DFT results

optB88-vdW on rev-vdW-DF2 geometries predicts that an ordered monolayer of the thiol C6H5F9S (R-SH → RS* + ½ H2, R = 1H,1H,2H,2H-perfluorohexyl) on bare Cu(111) (2.6 molecules per nm², 1 per cell) (remark: not checked against measurements; without the metal adatoms that real thiolates bind) has a reaction energy per molecule (from the uncoated surface and the gas, negative if favourable) of -1.65 eV. LAK + Boltzmann transport with a constant mean free path predicts that Pd5AgP in P4/mmm (after r2SCAN structural relaxation) (remark: the same calculation in r2SCAN missed its lab check) has an ordinary weak-field Hall coefficient at 295 K (negative if electron-like) (field along a) of -2.44 ×10⁻¹⁰ m³/C, an ordinary weak-field Hall coefficient at 295 K (negative if electron-like) (field along c) of -0.144 ×10⁻¹⁰ m³/C and an ordinary weak-field Hall coefficient at 295 K (negative if electron-like) (averaged over directions) of -1.68 ×10⁻¹⁰ m³/C. r²SCAN+rVV10 predicts that a cubic-derived (Fm-3m) HfO2 (110) film with 12 layers of metal ions and vacuum on both sides (bare slab, symmetry preserved) (remark: not checked against measurements; keeps its phase only while its symmetry is held) has a surface stress along the cell's 5.04 Å edge (positive if tensile) of -2.61 N/m, a surface stress perpendicular to the cell's 5.04 Å edge (positive if tensile) of 6.43 N/m and a magnitude of the shear surface stress along the cell's 5.04 Å edge of 0.03 N/m. CCSD(T)//ωB97X-D3(BJ) gives the reaction TaCl4I(g) + e⁻ → TaCl3I⁺(g) + Cl(g) + 2e⁻ (remark: not checked against measurements) a thermochemical threshold energy at 0 K of 10.51 eV.